Crystal, Symmetry, Method, Result
Ba3CaCuO17Si6, "Ama2, no. 40", r²SCAN+U, Cu quadrupolar coupling constant C_Q (absolute value) 42.6 MHz; max. NQR freq. (Cu) 21.3 MHz
CoPd2Te6, "P-31m, no. 162", r²SCAN+rVV10, Pd quadrupolar coupling constant C_Q (absolute value) 30.8 MHz; max. NQR freq. (Pd) 9.25 MHz; principal component of the electric field gradient at the tellurium site -16.5 ×10²¹ V/m²; η_Q(Te) 0.76
InRuO4, P2/c, DFT (r2SCAN), Ru quadrupolar coupling constant C_Q (absolute value) 18.8 MHz; max. NQR freq. (Ru) 5.62 MHz
BiCs4La3S8, "R-3m, no. 166", r²SCAN+rVV10, Bi quadrupolar coupling constant C_Q (absolute value) 49.8 MHz; max. NQR freq. (Bi) 8.31 MHz
FeIrO6Sn, "P-31c, no. 163", r²SCAN+U, O quadrupolar coupling constant C_Q (absolute value) 5.36 MHz; max. NQR freq. (O) 1.54 MHz
Ca2LaCu, P4mm, DFT (r2SCAN), Cu quadrupolar coupling constant C_Q (absolute value) 1.59 MHz; max. NQR freq. (Cu) 0.794 MHz
CuGa4Pd3, "R3, no. 146", DFT (r2SCAN), Cu quadrupolar coupling constant C_Q (absolute value) 2.34 MHz; max. NQR freq. (Cu) 1.17 MHz
MgScSn, "Pnma, no. 62", DFT (r2SCAN), Mg quadrupolar coupling constant C_Q (absolute value) 1.15 MHz; max. NQR freq. (Mg) 0.306 MHz; principal component of the electric field gradient at the tin site 9.22 ×10²¹ V/m²; η_Q(Sn) 0.13
GaMnO6Rh, "P42nm, no. 102", r²SCAN+U, Ga quadrupolar coupling constant C_Q (absolute value) 9.93 MHz; max. NQR freq. (Ga) 5.15 MHz; principal component of the electric field gradient at the rhodium site 14.9 ×10²¹ V/m²; η_Q(Rh) 0.03
ErInZn, "P63/mmc, no. 194", DFT (r2SCAN), In quadrupolar coupling constant C_Q (absolute value) 155 MHz; max. NQR freq. (In) 25.9 MHz
Hf2OZr, "Pnna, no. 52", DFT (r2SCAN), Zr quadrupolar coupling constant C_Q (absolute value) 16.2 MHz; max. NQR freq. (Zr) 4.29 MHz; principal component of the electric field gradient at the oxygen site 0.67 ×10²¹ V/m²; η_Q(O) 0.78; O quadrupolar coupling constant C_Q (absolute value) 0.414 MHz; max. NQR freq. (O) 0.113 MHz
Ga2HfMo2, "P4/mbm, no. 127", DFT (r2SCAN), Mo quadrupolar coupling constant C_Q (absolute value) 3.10 MHz; max. NQR freq. (Mo) 0.894 MHz; principal component of the electric field gradient at the gallium site -1.22 ×10²¹ V/m²; η_Q(Ga) 0.34; Ga quadrupolar coupling constant C_Q (absolute value) 5.04 MHz; max. NQR freq. (Ga) 2.57 MHz
Au4GaSn3Sr2, "P-4m2, no. 115", DFT (r2SCAN), Ga quadrupolar coupling constant C_Q (absolute value) 14.6 MHz; max. NQR freq. (Ga) 7.29 MHz
InNb2Ta2, "C2/m, no. 12", DFT (r2SCAN), Nb quadrupolar coupling constant C_Q (absolute value) 42.9 MHz; max. NQR freq. (Nb) 7.10 MHz; principal component of the electric field gradient at the indium site 10.6 ×10²¹ V/m²; η_Q(In) 0.56; In quadrupolar coupling constant C_Q (absolute value) 197 MHz; max. NQR freq. (In) 32.0 MHz
Cl8Cs6Sr, "R-3, no. 148", r²SCAN+rVV10, Sr quadrupolar coupling constant C_Q (absolute value) 4.64 MHz; max. NQR freq. (Sr) 0.774 MHz
Sr6CaZr(BO3)6, R-3, DFT (r2SCAN), Ca quadrupolar coupling constant C_Q (absolute value) 1.03 MHz; max. NQR freq. (Ca) 0.221 MHz; principal component of the electric field gradient at the zirconium site 3.72 ×10²¹ V/m²; η_Q(Zr) 0.00; Zr quadrupolar coupling constant C_Q (absolute value) 15.8 MHz; max. NQR freq. (Zr) 4.75 MHz
Au9Bi2La, "R-3m, no. 166", DFT (r2SCAN), Bi quadrupolar coupling constant C_Q (absolute value) 138 MHz; max. NQR freq. (Bi) 23.0 MHz
LiTl2AsBr6, R-3, r²SCAN+rVV10, Br quadrupolar coupling constant C_Q (absolute value) 216 MHz; max. NQR freq. (Br) 108 MHz
CuAu6In, P4/mmm, DFT (r2SCAN), In quadrupolar coupling constant C_Q (absolute value) 9.46 MHz; max. NQR freq. (In) 1.58 MHz
Mg2Pd9Ti, "P4/mmm, no. 123", DFT (r2SCAN), Ti quadrupolar coupling constant C_Q (absolute value) 2.11 MHz; max. NQR freq. (Ti) 0.452 MHz
La2GeB2O8, Pbcn, DFT (r2SCAN), Ge quadrupolar coupling constant C_Q (absolute value) 25.3 MHz; max. NQR freq. (Ge) 4.21 MHz; principal component of the electric field gradient at the boron site -0.64 ×10²¹ V/m²; η_Q(B) 0.44; B quadrupolar coupling constant C_Q (absolute value) 0.630 MHz; max. NQR freq. (B) 0.325 MHz
Al8CaPd4, "I4/mmm, no. 139", DFT (r2SCAN), Pd quadrupolar coupling constant C_Q (absolute value) 86.1 MHz; max. NQR freq. (Pd) 25.6 MHz
Al2GaTi5, "I4/mmm, no. 139", DFT (r2SCAN), Al quadrupolar coupling constant C_Q (absolute value) 8.58 MHz; max. NQR freq. (Al) 2.57 MHz
C3H11NO7P2Zn, "P-1, no. 2", r²SCAN+rVV10, Zn quadrupolar coupling constant C_Q (absolute value) 8.57 MHz; max. NQR freq. (Zn) 2.28 MHz
Li2NiO4Zr, "I-4m2, no. 119", r²SCAN+U, Zr quadrupolar coupling constant C_Q (absolute value) 30.3 MHz; max. NQR freq. (Zr) 9.10 MHz
CuILa, "P-3m1, no. 164", r²SCAN+rVV10, Cu quadrupolar coupling constant C_Q (absolute value) 20.4 MHz; max. NQR freq. (Cu) 10.2 MHz; principal component of the electric field gradient at the iodine site 3.50 ×10²¹ V/m²; η_Q(I) 0.00; I quadrupolar coupling constant C_Q (absolute value) 58.2 MHz; max. NQR freq. (I) 17.5 MHz
HfPdGa2, Cmcm, DFT (r2SCAN), Pd quadrupolar coupling constant C_Q (absolute value) 73.6 MHz; max. NQR freq. (Pd) 21.8 MHz; principal component of the electric field gradient at the gallium site 3.49 ×10²¹ V/m²; η_Q(Ga) 0.39; Ga quadrupolar coupling constant C_Q (absolute value) 14.4 MHz; max. NQR freq. (Ga) 7.39 MHz
Sr2ScPt4Si3, P-4m2, DFT (r2SCAN), Sc quadrupolar coupling constant C_Q (absolute value) 16.4 MHz; max. NQR freq. (Sc) 3.51 MHz
CuLaZn4, "P-6m2, no. 187", DFT (r2SCAN), Cu quadrupolar coupling constant C_Q (absolute value) 14.7 MHz; max. NQR freq. (Cu) 7.33 MHz
AgRb2S4V, "Fddd, no. 70", r²SCAN+rVV10, S quadrupolar coupling constant C_Q (absolute value) 6.89 MHz; max. NQR freq. (S) 3.89 MHz
GaInSr3, "C2/m, no. 12", DFT (r2SCAN), Ga quadrupolar coupling constant C_Q (absolute value) 7.16 MHz; max. NQR freq. (Ga) 3.69 MHz
Br6MgSnSr, "P42nm, no. 102", r²SCAN+rVV10, Mg quadrupolar coupling constant C_Q (absolute value) 1.43 MHz; max. NQR freq. (Mg) 0.390 MHz; principal component of the electric field gradient at the tin site -1.70 ×10²¹ V/m²; η_Q(Sn) 0.37